Within optB88-vdW//rev-vdW-DF2, the elementary step CH₃CH(CH₃)OH* ⟶ CH₃CH(CH₃)O* + H* on a Ru(0001) surface precovered with 2,3-dimethylbutadiene at 1.3 nm⁻² (1.59 nm² cell, dmbd: 2,3-dimethylbutadiene) (remark: the same calculation in rev-vdW-DF2 missed its lab check on clean surfaces' barriers; the clean surface's cell may differ in width) is found to have an energy of the transition state less that on the clean surface, both relative to the gas of -0.15 eV.
the gas-phase dissociative electron attachment e⁻ + MgCpCl → MgCp + Cl⁻ was studied in B2GP-PLYP-D3(BJ)//ωB97X-D3(BJ) (remark: not checked against measurements), where its thermochemical threshold energy at 0 K equals 1.33 eV.
a 4-layer stack of WSi2N4 in AbBcBbA BcCaCcB CaAbAaC BcCaCcB stacking (sites labeled bottom to top, uppercase for anions and lowercase for cations) was studied in rev-vdW-DF2 (remark: not checked against measurements), where its lattice constant (fixed at the lone layer's) equals 2.909 Å, its electrostatic potential step (vacuum above minus below) equals 139.6 mV and its out-of-plane 2D polarization (positive upward) equals 1.236 pC/m.
Within rev-vdW-DF2, the elementary step CH₂CH* → CH₂C* + H* on the Al/Cu-terminated θ-CuAl₂(101) surface (remark: this method missed its lab check; the surface itself rearranges) is found to have an activation barrier from the adsorbed reactant of 1.57 eV.
Within ωB97X-D3(BJ), the gas-phase oxidative addition Rh(acac)(cod) + N2H4 → Rh(acac)(NH2)2(cod) (acac: acetylacetonate, cod: 1,5-cyclooctadiene) is found to have a Hirshfeld charge on the Rh in the product of 0.52 e.
Within DFT (LDA), Hf₀.₅Zr₀.₅O₂ (Pca2₁) doped with Ce at 12.5% of the cation sublattice (ε = 0% (biaxial), (111) film, Hf₁₄Zr₁₄Ce₄O₆₄ SQS supercell, uniform P reversal along the tetragonal-mediated path) (remark: not checked against measurements) is found to have a switching barrier of 32.8 meV per formula unit, an energy of the reversed state relative to the start, with the dopants left in place of 3.7 meV per formula unit and a spontaneous polarization (half the charge switched along c) of 50.0 μC/cm².
Within harmonic transition-state theory on rev-vdW-DF2, the reaction Rh(hfac)(CO)* → Rh(hfac)* + CO* on Rh(100) (hfac: hexafluoroacetylacetonate) (remark: this method missed its lab check on barriers; a bond is so stretched that an adsorbate may be little more than its pieces) is found to have a log10 of the backward rate constant in s⁻¹ (300 °C, per site at unit coverages) of 10.9.
Within r²SCAN ΔSCF on r²SCAN+rVV10 geometries, a Cl atom (bonded to In of the surface) of reacted SiH2Cl2 (split into ClH2Si (on P) and Cl (on In)) on bare InP(110) (coverage 0.68 per nm²) (remark: not checked against measurements; other products may be lower) is found to have a core-level Cl 2p3/2 binding-energy shift (relative to Cl bonded to Si in gaseous SiH2Cl2) of -3.87 eV, an initial-state part of the Cl 2p3/2 shift (relative to Cl bonded to Si in gaseous SiH2Cl2) of -1.61 eV and a final-state (screening) part of the Cl 2p3/2 shift (relative to Cl bonded to Si in gaseous SiH2Cl2) of -2.26 eV.